Computed values

- hexagonal AlCr3C2 (P63/mmc): r²SCAN formation energy -0.1 eV per atom
- rhombohedral PtNiF6 (R-3): r²SCAN mass per unit volume 6.42 g/cm3, energy above the convex hull of competing phases -86 meV per atom, energy of cohesion 3.75 eV per atom; vs lab value: density 6.35 g/cm³ (LiSbF6 type, powder)
- Ni8Ge (I4/mmm): r²SCAN+rVV10 formation energy -0.1 eV per atom
- BeCdSi2P4 (I-4): r²SCANh net magnetic moment μ 0.0 μ_B/atom
- tetragonal NbZrSi (I4/mmm), (001) facet: GGA-PBEsol work function φ 3.1 eV
- monoclinic lithium ruthenate (C2/m): r²SCAN rigidity modulus 81 GPa, Young's modulus 202 GPa
- orthorhombic scandium tungstate: r²SCAN formation energy -2.8 eV per atom; vs lab value: formation enthalpy -4657 kJ/mol, or -2.839 eV/atom
- monoclinic Zr5MgN6 (C2/m): r²SCAN+rVV10 reflectance difference between polarizations at 633 nm 9 points
- rhombohedral Ti2HfN2 (R-3m): r²SCAN volume 12 Å³ per atom
- orthorhombic Ag5Mg3 (Cmmm): r²SCAN net magnetic moment μ 0.0 μ_B/atom
- orthorhombic SrSbO2Cl (Cmcm), temperature: 300, mass of: Sr, mass: 207.2: Boltzmann equation in r²SCAN+rVV10, with Sr's mass set to 207.2 relative coherence contribution to the lattice thermal conductivity at 300 K (BTE, r2SCAN, one element's mass changed) 2.89 %, r2SCAN BTE 4ph share of heat-carrying phonon scattering at T = 300 K with mass substitution on one element 7.2 %, mean free path Λ_50 at which the normalized cumulative κ_lat reaches 0.5 (r²SCAN BTE, one element's mass modified, T = 300 K) 18.0 nm, lattice thermal conductivity along the a axis at 300 K from the Boltzmann transport equation in r2SCAN with the atomic mass of one element changed 3.12 W m⁻¹ K⁻¹, b-axis lattice thermal conductivity at 300 K (BTE, r2SCAN) with the atomic mass of one element changed 1.74 W m⁻¹ K⁻¹, κ_L along c at 300 K (r2SCAN BTE, mass of one atomic species changed) 7.05 W m⁻¹ K⁻¹
- orthorhombic Hf3CSb (Cmcm): anisotropic Eliashberg theory in r²SCAN anisotropic Migdal–Eliashberg critical temperature T_c calculated with r²SCAN 0.3 K
- Mg3BN3 (P63/mmc): r²SCAN formation energy -1.0 eV per atom
- Si2Te (Cmcm): r²SCAN+rVV10 Λ_50 at 300 K (phonon BTE, r2SCAN) 35.8 nm, four-phonon contribution to the total scattering rate of heat-carrying phonons at 300 K (BTE, r2SCAN) 11.3 %
- L12 AlCu3 (Pm-3m), (111) facet: r²SCAN work function φ 4.9 eV
- tetragonal Zn2CdMgS4 (I-42m), temperature: 300, grain: 20: Boltzmann equation in PET-MAD, on a structure that the potential relaxed and DFT didn't directionally averaged lattice contribution to the thermal conductivity at 300 K (MLFF + BTE) 11.38 W m⁻¹ K⁻¹, lattice thermal conductivity (LTC) along the highest-LTC direction, MLFF-based BTE, 300 K 11.79 W m⁻¹ K⁻¹, lowest principal lattice thermal conductivity (LTC) at 300 K from a phonon BTE calculation with a machine learning potential (MLP) 10.54 W m⁻¹ K⁻¹, max-to-min anisotropy ratio of the phonon thermal conductivity at 300 K from BTE calculations with a machine-learned force field 1.12, direction-averaged LTC in the isotopically pure limit at 300 K (MLP-based phonon BTE) 11.86 W m⁻¹ K⁻¹, mean frequency-normalised phonon linewidth at 300 K from MLIP-based Boltzmann transport 1.30 %
- cubic GaLa3O (Pm-3m), (310) facet: r²SCAN+rVV10 work function φ 2.9 eV
- inverse spinel nickel ferrite (Imma): r²SCAN+U frequency of the lowest-lying optic mode at the zone centre 149 cm-1
- YIn2Sn (P4/mmm): r²SCAN rigidity modulus 22 GPa, Young's modulus 59 GPa
- spinel zinc gallate: phonons at Γ and the response to a field (r²SCAN) AMSET input static dielectric constant ε_0 10.5, effective polar optical phonon energy 77 meV
- trigonal CdMg5S6 (P31m), temperature: 600, bands: hse06, doping: 21: Boltzmann transport with scattering in proportion to the density of states (r²SCAN's bands fitted to HSE06's, with spin-orbit coupling) S (p-type, 10²¹ cm⁻³, 600 K, 1/τ ∝ DOS) 108 uV/K
- ZnBe2Se3 (Cc): r²SCAN mass per unit volume 4.69 g/cm3, energy above the convex hull of competing phases 13 meV per atom, energy of cohesion 3.67 eV per atom
- Ga2GeS (I-42d): HSE calculated direct gap E_g^dir 1.65 eV
- awaruite (Ni3Fe), transition: Curie: r²SCAN linear response Curie temperature T_C in the mean-field approximation (linear-response method) 1741 K, Curie-Weiss temperature from linear response 1741 K, linear-response magnon bandwidth W 247 meV
- tetragonal Sc2GeS (I41/amd), temperature: 300: r²SCAN four-phonon contribution to the total scattering rate of heat-carrying phonons at 300 K (BTE, r2SCAN) 10.4 %, Λ_50 at 300 K (phonon BTE, r2SCAN) 41.4 nm
- cubic In2Ni6Ho3 (Im-3m): r²SCAN rigidity modulus 48 GPa, Young's modulus 124 GPa
- tetragonal GaBe2CuTe4 (I-42m): BSE on r²SCAN X-ray linear dichroism (XLD) at the beryllium K edge 5.30 Mb, BSE core-exciton binding energy of the first Be K-edge peak -0.4 eV
- orthorhombic Hf3Sc (Cmcm), (111) facet: r²SCAN work function φ 3.3 eV
- tetragonal Ti2Sr2As2OF2 (I4/mmm), (118) facet: r²SCAN surface energy per unit area 0.9 J m-2
- tetragonal Al5Pt (I4/mcm): Eliashberg theory (on r²SCAN's linear response, with PBEsol's spin-orbit correction) Sommerfeld constant from r2SCAN with any spin-orbit coupling correction included 3.17 mJ/(mol K²), r2SCAN superconducting critical temperature from the anisotropic Eliashberg equations with any spin–orbit coupling (SOC) correction applied 0.0 K, electron-phonon interaction constant λ 0.28, isotropic Eliashberg T_c 0.0 K, λ × mean-squared phonon energy from r2SCAN (SOC correction included, if any) 209 meV², r2SCAN logarithmically averaged phonon energy ħω_log, with the spin-orbit coupling correction if any 21.8 meV
- trigonal HfSc2N3 (P-3m1): r²SCAN calculated E_g 0.0 eV
- orthorhombic lithium thioindate (Pna21): strained cells' stresses (r²SCAN+rVV10) longitudinal elastic constant supplied to AMSET 66 GPa